DFT results

Mg5Zn3O8 (R3m) was studied in DFT (PBEsol), where its enthalpy of formation equals -2.24 eV atom⁻¹.

Within PET-MAD-S 1.6 (machine-learned potential), InGaSb2 (P3m1) is found to have an enthalpy of formation of -0.20 eV atom⁻¹.

Within PBE+D3(BJ), AuIn (Cm) (remark: doubtful: it includes the strain energy of another functional's geometry) is found to have an enthalpy of formation of -0.05 eV atom⁻¹. When AuIn (phase not stated) is measured, the formation enthalpy is -10.8 kcal/mol, or -0.234 eV/atom (298.15 K).

W<sub>2</sub>MoReS<sub>8</sub> (tungsten molybdenum rhenium sulfide) (No. 6) was studied in optB88-vdW (remark: doubtful: it includes the strain energy of another functional's geometry), where its enthalpy of formation equals -0.79 eV atom⁻¹.